First-principles data

We ran r2SCAN+rVV10 on Si(OEt)4 adsorbed on bare In0.5Ga0.5As(110) (coverage 0.51 per nm², intact) (remark: the alloy is an ordered stand-in) and found that its shortest bond from adsorbate O to surface In is 2.40 Å, its shortest bond from adsorbate O to surface Ga is 2.18 Å, its largest change in C-O bond length on adsorption is 0.044 Å and its largest change in Si-O bond length on adsorption is 0.037 Å.
When EtOH adsorbed on bare InAs(110) (coverage 0.64 per nm², intact) is calculated with r2SCAN+rVV10, the shortest bond from adsorbate O to surface In is 2.34 Å, the largest change in C-O bond length on adsorption is 0.025 Å and the largest change in O-H bond length on adsorption is 0.016 Å.